{"formula": "aqueous [Ge(C2H4O2)(OH)(H2O)]⁺ ion", "case": "distorted trigonal pyramidal, singlet, ligand bound by 1 carboxyl O, protonated at carboxyl O; ligand, in any protonation state: acetate", "xc": "B3LYP-D4/C-PCM with no outer waters", "internuclear distance between the most positively charged H and the O bonded to it [angstrom]": 0.975, "vibrational ZPE [kJ mol⁻¹]": 261.7, "CN of Ge": 3}